Computed values

With hybrid DFT (HSE06), we obtain for SnZnSSe [P3m1] (+3% biaxial strain in the (0001) plane, other dimensions held) an electron effective mass m* of 0.17 m0. Calculations on KNaAl2Ge2 [P4mm] with DFT (r2SCAN) yield a lowest zone-center optical phonon frequency (negative if imaginary) of 67.36 cm-1.